Computed values

formula	symmetry	theory	result
La2Bi	I4/mmm	r2SCAN+rVV10	lanthanum phonon band centre 85 cm⁻¹; bismuth phonon band centre 78 cm⁻¹
BiAlO3	Pcca	DFT (r2SCAN)	bismuth phonon band centre 110 cm⁻¹; aluminum phonon band centre 454 cm⁻¹; oxygen phonon band centre 431 cm⁻¹
HoMoB4	Pbam, no. 55	DFT (r2SCAN)	holmium phonon band centre 138 cm⁻¹; molybdenum phonon band centre 252 cm⁻¹; boron phonon band centre 612 cm⁻¹
ScCoGe	Pnma, no. 62	DFT (r2SCAN)	first moment of the normalized phonon density of states 198 cm⁻¹; Debye temperature ΘD based on the mean phonon frequency ⟨ω⟩ 380 K; maximum phonon gap 0 cm⁻¹; zero-point energy (ZPE) 36.8 meV/atom; cV(298 K) 0.391 J/g·K
TlMnAs3S6	P31c, no. 159	DFT (r2SCAN)	thallium phonon band centre 39 cm⁻¹; manganese phonon band centre 128 cm⁻¹; arsenic phonon band centre 163 cm⁻¹; sulfur phonon band centre 222 cm⁻¹
C2HK5N4	P4/ncc	r2SCAN+rVV10	potassium phonon band centre 125 cm⁻¹; carbon phonon band centre 847 cm⁻¹; nitrogen phonon band centre 496 cm⁻¹; hydrogen phonon band centre 649 cm⁻¹
LaMnO4	P21/c, no. 14	r2SCAN+U	lanthanum phonon band centre 121 cm⁻¹; manganese phonon band centre 367 cm⁻¹; oxygen phonon band centre 409 cm⁻¹
Sr2TiO4	P21/c, no. 14	DFT (r2SCAN)	strontium phonon band centre 135 cm⁻¹; titanium phonon band centre 392 cm⁻¹; oxygen phonon band centre 380 cm⁻¹
Mn2WSe4	P1, no. 1	DFT (r2SCAN)	manganese phonon band centre 192 cm⁻¹; tungsten phonon band centre 135 cm⁻¹; selenium phonon band centre 152 cm⁻¹
Mn2Ir	Cmcm	DFT (r2SCAN)	manganese phonon band centre 206 cm⁻¹; iridium phonon band centre 120 cm⁻¹
CaAu2	Imma, no. 74	DFT (r2SCAN)	calcium phonon band centre 145 cm⁻¹; gold phonon band centre 77 cm⁻¹
Al2SnO4	Ama2, no. 40	DFT (r2SCAN)	aluminum phonon band centre 475 cm⁻¹; tin phonon band centre 124 cm⁻¹; oxygen phonon band centre 469 cm⁻¹
TlMo2O2Cl7	Pmmn	r2SCAN+U+rVV10	thallium phonon band centre 34 cm⁻¹; molybdenum phonon band centre 213 cm⁻¹; oxygen phonon band centre 432 cm⁻¹; chlorine phonon band centre 183 cm⁻¹
CuMnP2S6	C2, no. 5	r2SCAN+rVV10	first moment of the normalized phonon density of states 252 cm⁻¹; Debye temperature ΘD based on the mean phonon frequency ⟨ω⟩ 483 K; maximum phonon gap 98 cm⁻¹; zero-point energy (ZPE) 46.8 meV/atom; cV(298 K) 0.575 J/g·K
BaP3	C2/m, no. 12	DFT (r2SCAN)	barium phonon band centre 84 cm⁻¹; phosphorus phonon band centre 266 cm⁻¹
SrGe2P2	R-3m	r2SCAN+rVV10	strontium phonon band centre 124 cm⁻¹; germanium phonon band centre 131 cm⁻¹; phosphorus phonon band centre 248 cm⁻¹